Calculated properties

[GGA-PBEsol] reidite (ZrSiO₄), -0.75% biaxial strain parallel to (110): theoretical band gap Eg = 4.25 eV [lab value: unstrained ZrSiO4 (body-centred tetragonal, I41/amd): band gap = 6.5 eV (approximate experimental value)]
[SCAN+rVV10] TaP (space group I4₁md), under uniaxial strain of +1% in the [001] direction: volume = 15.5 A^3/atom